We ran optB88-vdW//rev-vdW-DF2 on the conversion of adsorbed CH₃C(O)NCH₂ and adsorbed oxygen into adsorbed CH₃C(O)NCH and adsorbed OH on Ru(101̄5) (remark: the same calculation in rev-vdW-DF2 missed its lab check) and found that its activation barrier from the separately adsorbed reactants is 1.53 eV.
We ran RPBE//rev-vdW-DF2 on the reaction of Ir(CH₂CHCH₂)* with H* forming Ir* and CH₃CHCH₂* on Ir(211) (remark: only an estimate, as no saddle converged) and found that its activation barrier from the separately adsorbed reactants is 1.03 eV.
When the reaction of MoF* with H* forming Mo* and HF* on Mo(321) is calculated with optB88-vdW//rev-vdW-DF2 (remark: the same calculation in rev-vdW-DF2 missed its lab check), the activation barrier from the separately adsorbed reactants is 2.28 eV.
When the reaction iPr-amd* + NH3* → HiPr-amd* + NH2* on Cu(111) (HiPr-amd: N,N'-diisopropylacetamidine, iPr-amd: N,N'-diisopropylacetamidinate) is calculated with rev-vdW-DF2 (remark: this method missed its lab check), the activation barrier from the separately adsorbed reactants is 0.81 eV.
We ran RPBE//rev-vdW-DF2 on the reaction Rh(cod)(Cp)* + H* → Rh(cod)* + CpH* on Rh(111) precovered with 5.1 H per nm² (1.57 nm² cell, cod: 1,5-cyclooctadiene) (remark: the path may rise further; a lower path may have been missed; only an estimate, as no saddle converged) and found that its activation barrier from the separately adsorbed reactants is 0.69 eV.